Crystal  Space group  System  experiment  Functional  Work function [eV]
LiRhBi  P4/nmm, #129  (001)-oriented surface  -  r²SCAN+rVV10  3.38
Y₅Pb₃  P6₃/mcm, #193  (101̄0)-oriented surface  -  GGA-PBE  4.12
CsCl-type RuSi  -  (100)-oriented surface  -  r²SCAN+rVV10  4.72
BaNiGe  Pnma, #62  (100)-oriented surface, non-spin-polarized  -  r2SCAN meta-GGA  2.70
NbRh  P4/mmm, #123  (112)-oriented surface  -  GGA-PBE  3.90
L12 TiPd₃  Pm3̄m, #221  (111)-oriented surface  -  r²SCAN+rVV10  5.06
SrTa₄W₃As₂  P4/mmm, #123  (001)-oriented surface  -  r2SCAN meta-GGA  2.71
YbSi₂  I4₁/amd, #141  (105)-oriented surface  -  r²SCAN+rVV10  4.20
YSnGe  Cmcm, #63  (111)-oriented surface  -  r2SCAN meta-GGA  3.88
ZrGeTe  I4/mmm, #139  (001)-oriented surface  -  r2SCAN meta-GGA  4.78
B2 LaTl  -  (110)-oriented surface  -  GGA-PBE  3.08
TiIrPt₂  P4/nmm, #129  (112)-oriented surface  -  r2SCAN meta-GGA  5.12
CaAg₂  Imma, #74  (121)-oriented surface  -  r2SCAN meta-GGA  3.30
LaCuC  C2/m, #12  (112̄)-oriented surface  -  r2SCAN meta-GGA  2.82
Ac₂RuTl  P4/mmm, #123  (102)-oriented surface  -  r²SCAN+rVV10  2.85
AcPtSn  P2₁/c, #14  (101̄)-oriented surface  -  r²SCAN+rVV10  3.37
Pa₉Sc  P4/nmm, #129  (001)-oriented surface  -  r2SCAN meta-GGA  3.14
Cs₂Pt₃CdTl₄  P6₃/mmc, #194  (0001)-oriented surface  -  r2SCAN meta-GGA  1.22
LaScAu  Pnma  (101) surface  -  r2SCAN meta-GGA  2.72
PrPd₂H₂  P6/mmm, #191  (112̄0)-oriented surface  -  r2SCAN meta-GGA  3.67
PaAs  Fm3̄m, #225  (100)-oriented surface  -  r2SCAN meta-GGA  3.18
AlB2-type BaGa₂  -  (101̄0)-oriented surface  -  GGA-PBE  2.26
Au  P6₃/mmc, #194  (101̄0)-oriented surface  Au (Fm-3m): work function = 5.1 eV (approximate value)  r2SCAN meta-GGA  5.14
Zr₂Au  I4/mmm, #139  (110)-oriented surface  -  r²SCAN+rVV10  3.93
ThCr2Si2-type BaPd2As2  I4/mmm  (101) surface  -  r²SCAN+rVV10  4.50
Ra₂PdAg  Fm3̄m, #225  (111)-oriented surface  -  r²SCAN+rVV10  2.40
RePt  Pmma  (101) surface  -  GGA-PBE  4.65
CsPt₂Si  R3̄m, #166  (0001)-oriented surface  -  GGA-PBE  1.14
MgHg  Pm-3m  (110) surface  -  GGA-PBE  4.00
CsCl-type ThTe  -  (210)-oriented surface  -  GGA-PBE  3.37
Mg₄Ga₃B₆  R3̄m, #166  (0001)-oriented surface  -  r2SCAN meta-GGA  4.59
ZrCuAu₂  Fm3̄m, #225  (110)-oriented surface  -  r2SCAN meta-GGA  4.28